Calculated properties

MoRh₆Ga (space group #123), -1.2% uniaxial strain along [100]
functional: SevenNet-0 (machine-learned potential)
E(ε) − E(0): 1.090 meV/atom
stress along the uniaxial loading direction (positive for tension): -2.054 GPa

K₂Li₂SrP₂ (space group #166), -2% biaxial strain in the (0001) plane
functional: r2SCAN
E(ε) − E(0): 3.016 meV/atom
average in-plane stress (tensile positive): -0.860 GPa